Within r²SCAN+rVV10, Rb3NaNp2Se6 (C2/m) is found to have a net moment of 0.00 μB per atom.
Within r²SCAN+rVV10, MnAl2Te4 (I-4) is found to have a net moment of 0.00 μB per atom.